Calculated properties

TiCsO₆I (P312) by GGA-PBEsol -> frequency of the lowest Γ-point optical mode (negative values denote imaginary frequencies) 54.82 cm^-1, direction-averaged optical dielectric constant 3.641, mean long-wavelength refractive index 1.908, birefringence (ne − no) -0.393
LiAlTe₂ (lithium aluminum telluride) (P3̄m1) by PET-OMAD-S (machine-learned potential) -> average volume per atom 23.5 Å^3/atom
InPt₂Ti (P4/mmm), lattice fixed to that of ScPt₂In by GGA-PBEsol (remark: without LO-TO splitting) -> maximum zone-center phonon frequency (no LO-TO splitting) 253 cm^-1
Co₄YLa₃ (Imm2) by GGA-PBEsol -> calculated VBM–CBM gap 0.00 eV
MnNb₃Ta₂ (R3̄m) by r2SCAN meta-GGA -> mass density 11.18 g/cm^3, mean nearest-neighbour (NN) spacing 2.695 Å, a 5.442 Å, c 12.09 Å, average distance from the Nb site to its 6 nearest neighbors 2.665 Å
AlNbTi₂C₂ (P6₃mc) by GGA-PBEsol (remark: without LO-TO splitting) -> maximum zone-center phonon frequency (no LO-TO splitting) 670 cm^-1
Cu₂SiTe₃ (Cmc2₁) by DFT-LDA -> calculated VBM–CBM gap 0.18 eV
Sn₂Ge₃ (R3̄m) by DFT-LDA -> average volume per atom 27.1 Å^3/atom
Al₄InP₄As (R3m) by DFT-LDA -> calculated minimum direct band gap 1.957 eV
GaP (gallium phosphide) (P6̄m2) by RPA@r²SCAN -> formation energy per atom 0.14 eV per atom; vs experimental value: GaP (sphalerite, F-43m): formation enthalpy -0.529 eV/atom (298 K, dissociation pressure)
PdKRbBr₂Cl₂ (P2/m) by MS2 (remark: doubtful: it includes the strain energy of another functional's geometry) -> energy of mixing ΔE_mix (reference states: RbKPdBr₄ and RbKPdCl₄, both in space group Pmmm) 0.472 meV per atom
ZnKP (P6̄m2) by DSH -> calculated VBM–CBM gap 1.68 eV
TiNbVW (F-43m), +1.5% biaxial strain in the (001) plane, other dimensions held by WC -> electronic density of states near the Fermi level (within about 0.2 eV) 1.750 states/eV per atom, average electron speed at the Fermi level 3.663 10⁵ m/s
In₃Na₂Cl₅ (C2/m) by GGA-PBEsol -> formation energy per atom -1.19 eV per atom
TiZr₂HfO₈ (P4̄2m), ε_biax = +1% in the (100) plane by HSE06 hybrid DFT -> calculated VBM–CBM gap 5.09 eV
ScNaRb₂Cl₆ (Fm3̄m), lattice fixed to that of Rb₂NaAlCl₆ by HSE06 hybrid DFT -> strong optical absorption onset E_onset at 10 μm⁻¹ 5.939 eV, reflectivity at 589 nm 6.882 %, 589 nm refractive index 1.711, 589 nm extinction coefficient 0.000, 193 nm refractive index 1.954, 193 nm extinction coefficient 0.749